DFT results

- CaRu2O4 (P21/c, monoclinic), no spin: r2SCAN meta-GGA density 6.77 g/cm³, cohesive energy 5.34 eV/atom
- MgCrF6 (R-3, rhombohedral): r2SCAN+U density 3.29 g/cm³, energy above competing phases -41 meV/atom
- La2NiO5 (C2/c, monoclinic): r2SCAN meta-GGA density 6.41 g/cm³, energy above competing phases 188 meV/atom, cohesive energy 5.88 eV/atom
- TiTaO4 (I41md, tetragonal): r2SCAN+U density 7.09 g/cm³, energy above competing phases -46 meV/atom
- Mg2Sc2O5 (C2/m, monoclinic): r2SCAN meta-GGA density 3.63 g/cm³, energy above competing phases 70 meV/atom, cohesive energy 6.25 eV/atom
- YMo2N5 (C2/c, monoclinic): r2SCAN+rVV10 density 6.79 g/cm³, energy above competing phases -90 meV/atom, cohesive energy 6.04 eV/atom
- tungsten diiodide dioxide (WO2I2) (I4/m, tetragonal): r2SCAN+D4 density 5.25 g/cm³, energy above competing phases 70 meV/atom; vs measured: WO2I2 (monoclinic): density 6.39 g/cm³ (298 K)
- HfCrAs (Pnma, orthorhombic): DFT (PBEsol) density 10.99 g/cm³, energy above competing phases 72 meV/atom, states at Fermi level 0.47 per eV per atom
- Bi2Co2O5 (Pca21, orthorhombic): r2SCAN+U+rVV10 density 7.65 g/cm³, energy above competing phases 28 meV/atom
- BaSr3Ag4Bi4 (P2/m, monoclinic): r2SCAN+rVV10 density 7.60 g/cm³, energy above competing phases 4 meV/atom, cohesive energy 3.29 eV/atom, states at Fermi level 0.01 per eV per atom
- CuAl3O5 (P21/m, monoclinic): r2SCAN meta-GGA density 4.29 g/cm³, energy above competing phases 29 meV/atom, cohesive energy 6.03 eV/atom
- shandite-type Ni3Tl2S2: r2SCAN meta-GGA density 8.93 g/cm³, energy above competing phases 0 meV/atom, cohesive energy 3.77 eV/atom, states at Fermi level 0.55 per eV per atom
- Ca3RuCu2 (I41/amd, tetragonal): r2SCAN meta-GGA density 3.23 g/cm³, energy above competing phases 238 meV/atom, cohesive energy 3.23 eV/atom, states at Fermi level 0.35 per eV per atom
- Re3CN (R3m, rhombohedral): r2SCAN meta-GGA density 17.87 g/cm³, energy above competing phases 139 meV/atom, cohesive energy 6.95 eV/atom, states at Fermi level 0.33 per eV per atom
- Mg3O2(SeO3) (P2/c): r2SCAN+rVV10 density 4.10 g/cm³, energy above competing phases 65 meV/atom, cohesive energy 4.79 eV/atom
- zirconium dioxide (ZrO2) (Pca21, orthorhombic): DFT (PBEsol) density 6.08 g/cm³, energy above competing phases 18 meV/atom; vs measured: ZrO2 (phase not stated): density 5.89 g/cm³
- AgGa4P3Se2 (Cmc21, orthorhombic): r2SCAN+rVV10 density 4.87 g/cm³, energy above competing phases 24 meV/atom, cohesive energy 3.62 eV/atom
- Sn2O4Se (P2/m, monoclinic): r2SCAN+rVV10 density 6.33 g/cm³, energy above competing phases 59 meV/atom, cohesive energy 4.62 eV/atom, states at Fermi level 0.05 per eV per atom
- TbH3 (Pmma): r2SCAN meta-GGA density 7.66 g/cm³; vs measured: TbH3 (hexagonal, P-3c1): density 6.81 g/cm³
- Cu3GaO3 (Immm, orthorhombic): r2SCAN meta-GGA density 4.67 g/cm³, energy above competing phases 198 meV/atom, cohesive energy 4.18 eV/atom
- In2TiOBr4 (P4mm): r2SCAN+rVV10 density 4.55 g/cm³, energy above competing phases 67 meV/atom, cohesive energy 3.74 eV/atom
- Fe3CoSb4 (P2/m, monoclinic): r2SCAN meta-GGA density 8.21 g/cm³, energy above competing phases 126 meV/atom, cohesive energy 3.56 eV/atom, states at Fermi level 0.57 per eV per atom
- Hf2Ag3B3 (Cmcm): r2SCAN meta-GGA density 11.02 g/cm³, energy above competing phases 23 meV/atom, cohesive energy 5.58 eV/atom, states at Fermi level 0.19 per eV per atom
- BaBiSbSe2 (P21/m): r2SCAN meta-GGA density 5.86 g/cm³, energy above competing phases 37 meV/atom, cohesive energy 3.47 eV/atom, states at Fermi level 0.02 per eV per atom